Computed values

Within r2SCAN with hybrid band edges, the a-Al0.5Hf0.5O1.07N0.46–GaN interface (remark: a learned potential made the glass) is found to have a valence band offset (barrier for holes) of 0.150 eV.
the CaWO4(001)/Cs2SnCl6(100) interface was studied in r2SCAN+rVV10, where its ideal work of separation (W_sep) equals 0.204 J m⁻², its shortest film–substrate distance equals 3.03 Å and its dipole-induced potential shift at the interface equals 0.765 eV.
the RbI(100)/Sr4As2O(001) interface was studied in r2SCAN+rVV10, where its ideal work of separation (W_sep) equals 0.269 J m⁻², its shortest film–substrate distance equals 3.43 Å and its dipole-induced potential shift at the interface equals -0.340 eV.
the Ti5Al2C3(0001)/hexagonal GaN(10-10) interface was studied in r2SCAN+rVV10 (remark: this method failed a lab check: work of separation), where its ideal work of separation (W_sep) equals 3.93 J m⁻².
Within r²SCAN, Fe8Co5B2 [I41/amd] is found to have a maximum on-site magnetic moment of 3.10 Bohr magnetons, a magnetisation μ0M of 2.27 T, a Fermi-level spin polarization magnitude of 20 % and an energy change from FM to the most stable non-FM ordering of 6 meV per magnetic atom.
Im-3m W(100) on F-43m AlSb(100), fit 2 was studied in r2SCAN+rVV10, where its shortest film–substrate distance equals 2.61 Å and its dipole-induced potential shift at the interface equals 0.400 eV.
Within r2SCAN+rVV10 with HSE06 band edges, the BaF2(110)/CaBr2(110) interface is found to have a valence band step from CaBr2 to BaF2 of -2.50 eV and a conduction band step from CaBr2 to BaF2 of 0.448 eV.
Within r2SCAN+rVV10, the WC(10-10)/CuAl2(101) interface, fit 3 is found to have an ideal work of separation (W_sep) of 3.52 J m⁻², a shortest film–substrate distance of 1.97 Å and a contact potential across the interface of 0.688 eV.
Within r2SCAN+rVV10, the WC(10-10)/TiO2(100) [P42/mnm] interface is found to have a shortest film–substrate distance of 2.15 Å and a dipole-induced potential shift at the interface of -0.557 eV.
The (113) surface of ErZrIr6 [P4/mmm] was studied in r²SCAN, where its work function equals 4.27 eV.
Within r2SCAN+rVV10 with HSE06 band edges, 1L-GaTe contacted by RhTe2 (remark: this method failed a lab check: a barrier's change between two contacts, against spectra) is found to have an electron injection barrier of 1.03 eV and a hole injection barrier of 1.09 eV.
L21 Pd2HfIn was studied in r²SCAN, where its magnetization M equals 0.00 μ_B/atom.